tungsten ditelluride (WTe<sub>2</sub>) (#194); HSE06+D3; static permittivity 16.2